Calculated properties

* the reaction C2H2* → CHC* + H* on Si-terminated CoSi2(111): harmonic transition-state theory on r2SCAN+rVV10//rev-vdW-DF2 (remark: the same calculation in rev-vdW-DF2 missed its lab check on barriers) log10 of the forward rate constant in s⁻¹ (200 °C) -5.0, log10 of the forward rate constant in s⁻¹ (300 °C) -1.8, log10 of the forward rate constant in s⁻¹ (400 °C) 0.5, log10 of the backward rate constant in s⁻¹ (300 °C, per site at unit coverages) 4.3, log10 of the reaction probability per collision from the gas (300 °C) 0.0
* aqueous process yielding the trigonal-bipyramidal anion [HfCl(OH)4]⁻ from the octahedral anion [HfCl(OH)4(H2O)]⁻ (singlet reactant and product), balanced by liquid water: PBE0-D3(BJ)/SMD//B3LYP-D4 with no outer waters (remark: not checked against measurements) standard Gibbs energy change at 25 °C 2.7 kJ/mol
* one Rh atom on free-standing pristine monolayer 1H-MoS2, at 6% biaxial tension: RPBE on r2SCAN+rVV10 geometries (remark: not checked against measurements; a trap on the path costs more to leave) barrier to pass through the sheet from where it lands 1.49 eV
* amorphous InGaZnO4 (a-InGaZnO4), O atom (of a hydroxyl; neighbours Ga at 1.95 Å (which has 4 O), In at 2.31 Å (5 O), In at 2.37 Å (5 O); H at 0.983 Å; 0.98 Å from the defect) at interstitial H (charge +1; as a hydroxyl; nearest metals Ga at 2.4 Å, Ga at 2.6 Å, In at 2.7 Å, In at 2.8 Å and In at 2.8 Å), 1 eV broadening, energy scale calibrated to ZnO's measured peak: LAK with a full core hole on r2SCAN geometries (remark: such values missed their lab check; a learned potential made the glass) onset of the O K-edge absorption (where the cross-section reaches 0.25 Mb) 533.71 eV, centroid of the O K-edge absorption (over 528 to 548 eV) 539.45 eV, peak energy of the O K-edge absorption (1st of 2 peaks) 538.6 eV, peak energy of the O K-edge absorption (2nd of 2 peaks) 545.0 eV
* amorphous SiO2 with 4.1 OH/nm², reaction [C5H9O2]* + HfCp(NMe2)3 → NMe2* + [C5H9O2]Hf(C5H5)(NMe2)2 (HfCp(NMe2)3 = (cyclopentadienyl)tris(dimethylamido)hafnium) at a full inhibitor layer of pivalic acid (bound by tBuCOOH + OH* → C5H9O2* + H2O; 2.8 per nm²), less one molecule per cell,, 1.45 nm² cell: HSE06-D3(BJ)//r2SCAN+rVV10 (remark: not checked against measurements; from a constrained structure, not a true saddle; one patch of a glass that a learned potential made; the slab has a lower form) transition-state energy (relative to the separated reactants) 0.86 eV, activation barrier (from the adsorbed state) 1.93 eV
* gaseous OsOF2⁺, doublet, cation of: difluorooxoosmium: PBE0-D3(BJ)//ωB97X-D3(BJ) electronic energy of the quartet relative to the doublet 0.36 eV
* 2H-WSe2 (P63/mmc), F interstitial (F_i): HSE06 + a hydrogenic model with r2SCAN's band mass (remark: a lower state may be missing; this method missed its lab check) transition level above valence band (0/-1) 0.09 eV, transition level below conduction band (0/-1) 1.42 eV
* second intermediate in the aqueous cleavage of the Al-O bond of AlF2(H2O)-OAl(OH)2(H2O) (a cluster model of Al2O3) by H2O2 (keeping its O-O bond), 3 further explicit waters, etchant at 1 mol/L, a path on which the metal first binds the new group; at this point: with the bond whole and a new group other than water on the metal: B3LYP-D4/C-PCM Al-O distance (bond to the leaving group) 1.852 Å
* clean (110) facet of W, reaction Ta(NMe2)5 → Ta(NMe2)4* + NMe2* (Ta(NMe2)5 = pentakis(dimethylamido)tantalum) at a full inhibitor layer of (dimethylamino)trimethylsilane (bound by SiMe3(NMe2) → SiC5H14N* + ½ H2; 2.0 per nm²), less one molecule per cell,, 1.48 nm² cell: r2SCAN+rVV10 (remark: not checked against measurements; a product has no bond to the surface, and might desorb) reaction energy (from the separated reactants to the adsorbed products) -1.06 eV
* HCOO/Ni(111), 0.85 nm² cell: optB88-vdW//rev-vdW-DF2 (remark: not checked against measurements; the surface itself rearranges; at best metastable in rev-vdW-DF2; a forced packing, past saturation) mean formation energy per adsorbate (11.8 per nm², against H2O(g), CH4(g) and H2(g)) 2.10 eV
* Ir(111), with a quarter layer of O in fcc hollows (2×2), C atom (bonded to 2 H, O and C) of intact adsorbed EtOH, coverage 0.98 per nm²: RPBE ΔSCF on r2SCAN+rVV10 geometries (remark: not checked against measurements) core-level C 1s binding-energy shift (relative to C bonded to 2 H, O and C in gaseous EtOH, after adding the adsorbate-free surface's work function) -0.74 eV
* otherwise H-passivated Si(001)-2×1 surface, reaction SiH4(g) → SiH3* + H* (dissociative adsorption; SiH3 goes to the Ge atom and H to the Si atom) at the two atoms of one dimer (bare Si and bare Ge), 2.36 nm² cell: ωB97M-V//r2SCAN+rVV10 with a CCSD(T) cluster correction (remark: not checked against measurements) adsorption energy before reaction (negative if bound) -0.34 eV, reaction energy (from the separated reactants to the product) -2.20 eV